compound  space group  functional  result
ordered Mg1.5Zn0.5Pt  Cmmm  DFT (r2SCAN)  formation enthalpy -0.6 eV atom⁻¹
Nb3BaO7N  Cm  DFT (r2SCAN)  conduction-band effective mass 0.95 mₑ